{"compound": "Mn-Fe-Co-Ni compound MnFe2CoNi2", "space_group": "P4/mmm, tetragonal", "system": "(110) slab, 3.4 Å film", "method": "r²SCAN", "net moment [μB per atom]": 2.22}
{"compound": "Ag-Rh-Pt compound Ag2Rh2Pt5", "space_group": "Imm2, orthorhombic", "method": "r²SCAN", "mean distance from Ag to its 12 nearest neighbours [Å]": 2.801}
{"compound": "Rb2TcCl6 (rubidium hexachlorotechnetate(IV))", "space_group": "Fm-3m, cubic", "system": "V(Cl)^× defect, 36-atom cell", "method": "GGA-PBEsol", "density of states within about 0.4 eV of the Fermi level [states/eV per atom]": 0.862}
{"compound": "Th2Al2C3", "space_group": "Pnnm", "system": "(010) surface, 17.3 Å film", "method": "GGA-PBEsol", "work function [eV]": 3.30}
{"compound": "Ba4Zn2N2AsP", "space_group": "Pm", "method": "HSE06", "lattice constant a [Å]": 7.141, "lattice constant b [Å]": 4.145, "lattice constant c [Å]": 9.124, "density [g/cm³]": 5.274, "mean distance to the nearest neighbour [Å]": 2.349, "mean distance from P to its 2 nearest neighbours [Å]": 2.438}
{"compound": "La-Pd-Sn compound LaPd4Sn6", "space_group": "I-42m, tetragonal", "system": "(001) slab, 5.0 Å film", "method": "r²SCAN+D3(BJ)", "work function [eV]": 4.35}
{"compound": "Sr-Ag-Ga compound SrAg3Ga", "space_group": "I4mm, tetragonal", "system": "(100) slab, 4.7 Å film", "method": "HSE06", "work function [eV]": 3.33}
{"compound": "Ni-Ag-Cu-Al compound NiAgCu2Al6", "space_group": "Cm, monoclinic", "system": "V(Al)^× defect (site 5 of 6), 30-atom cell", "method": "HSE03", "density of states within about 0.4 eV of the Fermi level [states/eV per atom]": 0.194}